First-principles data

Q: What does r2SCAN give for an In atom (bonded to 5 O and 1 H; to 6 O without the defect; 2.31 Å from the defect) at an O vacancy holding two H (charge 0; as two H on metals; the missing O was bonded to 2 In, 1 Ga and 1 Zn; nearest metals Ga at 1.8 Å, In at 2.2 Å, In at 2.3 Å, Zn at 2.3 Å and In at 3.6 Å) in non-crystalline InGaZnO4 formed by cooling at 270 kelvin per picosecond (remark: such values missed their lab check, which had only other elements; a learned potential made the glass)?
A: The quadrupole coupling C_Q of ¹¹⁵In is 224 MHz and the field-gradient asymmetry η is 0.23.